At the DFT-r2SCAN level, AlLaMgPd2 (space group I-4m2) shows a formation enthalpy of -0.76 eV/atom. According to DFT-r2SCAN, CHfOZr (space group P4/mmm) has a V/N of 12.2 A^3/atom. According to r2SCAN+rVV10, AlGa3N2Sb2 (space group R3m) has a V/N of 18.9 A^3/atom. At the mBEEF level, Ba2HfP4Rh2Ti (space group C222) shows a density of states within about 0.2 eV of the Fermi energy of 0.378 states/eV per atom. At the DFT-HSE06 level, Ge3SiC4 (space group Pm) shows a V/N of 12.0 A^3/atom. At the DFT-HSE06 level, TiTa2Mo (space group Fm-3m) (remark: doubtful: it includes the strain energy of another functional's geometry) shows a formation enthalpy of -0.01 eV/atom. According to SCAN+rVV10, KO2Tl (space group R-3m) has a V/N of 15.5 A^3/atom. At the DFT-r2SCAN level, In3Al2AsSb4 (space group R3m) (-1% biaxial strain in the (10-10) plane) shows a V/N of 31.1 A^3/atom. At the DFT-r2SCAN level, Cd4Mg2SeTe5 (space group P3m1) shows a direction-averaged hole mass m_h (harmonic mean) of 0.315 m₀. According to DFT-HSE06, Bi2CaO6 (space group P-31m) (biaxial ε_∥ = -1%, (0001) plane) has a V/N of 14.6 A^3/atom. At the DFT-r2SCAN level, SrCd2Bi2 (space group P-3m1) (remark: without LO-TO splitting) shows a highest phonon wavenumber at q = 0 (without LO–TO splitting) of 120 cm^-1. At the RS-DDH level, rubidium hexafluorozirconate (space group Fm-3m) shows a calculated minimum direct band gap of 12.24 eV.